Calculated properties

amorphous HfO2 with 6.7 OH per nm², reaction SiH3Cl → SiH3* + Cl*, 1.19 nm² cell | optB88-vdW//r²SCAN+rVV10 (remark: not checked against measurements; one patch of a glass that a learned potential made; other bonds change too) | reaction energy (from the separated reactants to the adsorbed products) -1.38 eV
pristine (100) surface of TiN, full inhibitor layer of phenylphosphonic acid (bound by PhPO3H2 → PC6H6O3* + ½ H2), 1.78 nm² surface unit cell, packing density 4.5 molecules/nm² | rev-vdW-DF2//r²SCAN+rVV10 (remark: r2SCAN+rVV10 missed its lab check on layers' densities and losses; its electronic state is in doubt) | mean reaction energy per molecule -3.04 eV